Within r2SCAN, As on O's site in ZrSiO4 [I41/amd] is found to have a d_min(As–Si), q = 0 of 2.11 Å, a displacement of As from the lattice site in charge state 0 of 0.39 Å, a d_min(As–Si), q = -1 of 2.08 Å and a displacement of As from the lattice site in charge state -1 of 0.67 Å.